1T-rhodium ditelluride in P3̄m1, trigonal by optB86b-vdW -> net spin moment 0.00 μB per atom
GdAgO3 in Pbcm by r²SCAN -> ΔE_f -1.95 eV per atom
AsSeZn₂ in P4̄m2, tetragonal by r²SCAN -> ΔE_f -0.40 eV per atom
BaCuPt₂(101̄7) slab in R3̄m, rhombohedral by r²SCAN -> vacuum work function 2.39 eV